1. Ba2Zn7Ga (P-4m2, no. 115): DFT-r2SCAN formation energy per atom -0.23 eV atom⁻¹
2. LaMgInSe3 (Cmcm, no. 63): r2SCAN+rVV10 formation energy per atom -1.42 eV atom⁻¹
3. BaSrMgAl (F-43m): DFT-r2SCAN formation energy per atom -0.07 eV atom⁻¹
4. Ba3Al11 (Immm, no. 71): DFT-r2SCAN formation energy per atom -0.15 eV atom⁻¹
5. Sc4InC2Bi (P-6m2): DFT-r2SCAN formation energy per atom -0.73 eV atom⁻¹
6. C22H46N6S2 (P-1, no. 2): r2SCAN+rVV10 formation energy per atom -0.15 eV atom⁻¹
7. BaNi2Sn2 (C2/m, no. 12): DFT-r2SCAN formation energy per atom -0.42 eV atom⁻¹
8. cubic Laves phase PrMg2: DFT-r2SCAN formation energy per atom -0.14 eV atom⁻¹
9. Na2BiSbO4 (C2, no. 5): DFT-r2SCAN formation energy per atom -1.55 eV atom⁻¹
10. Ti2VRu (P4/mmm, no. 123): DFT-r2SCAN formation energy per atom -0.46 eV atom⁻¹
11. SrGeV2O8 (C2/m, no. 12): DFT-r2SCAN formation energy per atom -2.57 eV atom⁻¹
12. ordered K0.5Na2.5P (Immm, no. 71): r2SCAN+rVV10 formation energy per atom -0.39 eV atom⁻¹
13. TiFeSi (Pnma, no. 62): DFT-r2SCAN formation energy per atom -0.65 eV atom⁻¹
14. PtAu2Zn8 (C2/m, no. 12): DFT-r2SCAN formation energy per atom -0.17 eV atom⁻¹
15. RuRh3Ga4 (P4/mmm, no. 123): DFT-r2SCAN formation energy per atom -0.67 eV atom⁻¹
16. Sr2BiGaS5 (Cmc21): r2SCAN+rVV10 formation energy per atom -1.50 eV atom⁻¹
17. Ba2CeF8 (C2/m, no. 12): DFT-r2SCAN formation energy per atom -4.13 eV atom⁻¹
18. LaAgTe2 (P21/c): r2SCAN+rVV10 formation energy per atom -1.23 eV atom⁻¹
19. La2Mg15In2 (R-3m, no. 166): DFT-r2SCAN formation energy per atom -0.15 eV atom⁻¹
20. Y4GaAlO (Cmcm): DFT-r2SCAN formation energy per atom -1.22 eV atom⁻¹
21. Ce2CuGe6 (Amm2, no. 38): DFT-r2SCAN formation energy per atom -0.46 eV atom⁻¹
22. NaCuTiSe3 (P21/m, no. 11): DFT-r2SCAN formation energy per atom -1.09 eV atom⁻¹
23. Ca2Au6Ge (P-3m1, no. 164): DFT-r2SCAN formation energy per atom -0.54 eV atom⁻¹
24. CoP3O9 (P-1, no. 2): r2SCAN+U formation energy per atom -2.11 eV atom⁻¹